Simulation summary

crystal & symmetry & system & method & result \\
\hline
La$_{3}$Ni$_{2}$N$_{6}$ & I4/mmm & at 3 GPa & PBEsol & volume per atom 12.7 Å³ per atom \\
C$_{2}$N$_{2}$S & Pbca & - & r2SCAN+D3(BJ) & electron effective mass 1.61 mₑ \\